cubic ScAl3 (Pm-3m), random substitution of aluminum by chlorine, 2.9 per 100 lattice sites, or 4% of the Al sites | GGA-PBEsol | closest Cl···Cl contact: 2.94 angstrom | shortest Cl–Sc distance: 2.58 angstrom | shortest Cl–Al distance: 2.37 angstrom | closest Sc···Sc contact: 3.90 angstrom | shortest Sc–Al distance: 2.76 angstrom | closest Al···Al contact: 2.70 angstrom
cubic W (Im-3m), random substitution of tungsten by chlorine, 3.0 per 100 lattice sites | GGA-PBEsol | closest Cl···Cl contact: 2.49 angstrom | shortest Cl–W distance: 2.29 angstrom | closest W···W contact: 2.63 angstrom
TaN (Fm-3m), randomly placed Cl atoms on N sites, 12.0 per 100 lattice sites, or 24% of the N sites | GGA-PBEsol (remark: the perfect host distorts too; the lattice partly rebuilt itself on relaxing; a cell changed shape, which a film might not allow; not fully relaxed) | closest Cl···Cl contact: 2.67 angstrom | shortest Cl–N distance: 2.54 angstrom | shortest Cl–Ta distance: 2.36 angstrom | closest N···N contact: 2.52 angstrom | shortest N–Ta distance: 1.94 angstrom | closest Ta···Ta contact: 2.54 angstrom